Computed values

HSE06 run on beta-K2SO4-type Rb2ZnBr4, (001) surface, outermost layer Rb, subsurface 2 Br, from the bulk band edges finished: E_vac − E_CBM = 1.70 eV
r2SCAN+rVV10 run on Cs3HgBr5 [Pnma], (011) surface, ending in Br over Br and Hg finished: surface energy = 0.20 J/m^2
r2SCAN with HSE06 band edges run on orthorhombic perovskite LaInO3, magnesium dopant on an indium site (Mg_In) finished: spectral width of the emission at T = 300 K (e⁻ capture, initial q = 0) = 0.57 eV
r2SCAN with HSE06 band edges run on high-temperature Y(BH4)3, interstitial hydrogen (H_i) (remark: further charges may be stable) finished: zero-phonon line for hole capture in charge state -1 = 4.53 eV, E_rel (h⁺ capture at q = -1) = 0.95 eV, average vibrational quantum for hole capture by a center of charge -1 = 148 meV, classical barrier for nonradiative hole capture in charge state -1 = 3.38 eV, PL band maximum ħω_max for radiative capture of a VBM hole in charge state -1 = 3.58 eV, 300 K emission peak width (FWHM) for capture of a VBM hole by the -1 charge state = 0.88 eV